Calculated properties

We ran r²SCAN on S$_{P}$ (next to 3 Mo and 3 W) in TaW$_2$MoP$_4$ (space group P3m1) (1 of 16 replaced) and found that its lattice parameter a is 3.253 Å, its c lattice constant is 12.88 Å, its ⟨d⟩ from the doped site to its 6 NNs is 2.458 Å and its volume change per atom is -0.020 %.

When Co$_{Fe}$ in V$_4$FeGe$_3$ (space group C2/c) (1 of 4 replaced) is calculated with r²SCAN, the lattice parameter a is 10.62 Å, the unit-cell edge length b is 9.489 Å and the c lattice constant is 4.772 Å.

When Ca$_4$Sn$_3$GeN$_8$ (space group R$\bar{3}$m) is calculated with r²SCAN, the lattice parameter a is 6.531 Å and the c lattice constant is 16.43 Å.

We ran r²SCAN on H substituting for O in double perovskite Sr2AlTaO6 (space group Fm-3m) (1 in 24) and found that its lattice parameter a is 7.798 Å, its ⟨d⟩ from the doped site to its 2 NNs is 1.999 Å and its volume change per atom is 0.141 %.

When Pd$_{B}$ (site 2 of 4) in B$_3$Si (space group Imma) (1 of 24 replaced) is calculated with r²SCAN, the lattice parameter a is 8.407 Å, the unit-cell edge length b is 12.87 Å, the c lattice constant is 6.218 Å, the ⟨d⟩ from the doped site to its 6 NNs is 2.159 Å and the volume change per atom is 3.254 %.

We ran r²SCAN on Ba$_{La}$ in La$_2$BiS (space group R$\bar{3}$m) (1 of 14 replaced) and found that its lattice parameter a is 4.471 Å, its c lattice constant is 21.81 Å, its ⟨d⟩ from the doped site to its 6 NNs is 3.270 Å and its volume change per atom is 1.679 %.

We ran r2SCAN+D3(BJ) on S$_{Br}$ (site 1 of 3) in C$_6$NH$_6$Br$_3$ (space group P2$_1$/m) (1 of 6 replaced) and found that its lattice parameter a is 8.276 Å, its unit-cell edge length b is 6.481 Å, its c lattice constant is 8.454 Å, its mean distance between the dopant and the closest atom is 1.697 Å and its volume change per atom is -0.761 %.

When TiS2 (space group P-3m1) is calculated with rVV10, the lattice parameter a is 3.440 Å and the c lattice constant is 5.724 Å. As measured, it has a = 3.405, c = 5.691 Å (C6).

We ran GGA-PBEsol on Pb$_{Sn}$ (6-fold site) in GdV$_6$Sn$_6$ (space group P6/mmm) (1 of 18 replaced) and found that its lattice parameter a is 5.447 Å, its c lattice constant is 9.160 Å, its ⟨d⟩ from the doped site to its 6 NNs is 2.794 Å and its volume change per atom is 0.368 %.

We ran r²SCAN on PdAu$_4$In$_2$ (space group Cmmm) and found that its lattice parameter a is 7.739 Å, its unit-cell edge length b is 8.674 Å and its c lattice constant is 4.031 Å.

When SrMnTeO$_6$ (space group P312) is calculated with r²SCAN, the lattice parameter a is 5.078 Å and the c lattice constant is 5.420 Å.

When a (001) thin film of Ti$_5$MoMn$_6$ (~12 Å slab cut parallel to the {110} planes of the cubic parent structure) is calculated with GGA-PBEsol, the lattice parameter a is 4.163 Å, the unit-cell edge length b is 5.876 Å, the average distance from each atom to its closest neighbor is 2.501 Å and the vertical height h between the lowest and highest atoms is 10.49 Å.

When Gd$_3$SnO (space group C222) is calculated with GGA-PBEsol, the lattice parameter a is 6.749 Å, the unit-cell edge length b is 6.750 Å and the c lattice constant is 4.737 Å.

When CaYAgS$_3$ (space group C2/m) is calculated with r²SCAN, the lattice parameter a is 17.18 Å, the unit-cell edge length b is 3.880 Å and the c lattice constant is 8.195 Å.

We ran r²SCAN on Pb$_{Si}$ (site 2 of 3) in La$_2$Pt$_3$SnSi$_4$ (space group C222) (1 of 12 replaced) and found that its lattice parameter a is 6.198 Å, its unit-cell edge length b is 6.206 Å, its c lattice constant is 10.23 Å, its ⟨d⟩ from the doped site to its 4 NNs is 2.677 Å and its volume change per atom is 2.696 %.

We ran r²SCAN on Si$_{P}$ (site 4 of 6) in beta-OsP$_4$ (1 of 36 replaced) and found that its lattice parameter a is 4.726 Å, its unit-cell edge length b is 7.196 Å, its c lattice constant is 7.572 Å, its ⟨d⟩ from the doped site to its 4 NNs is 2.298 Å and its volume change per atom is 0.196 %.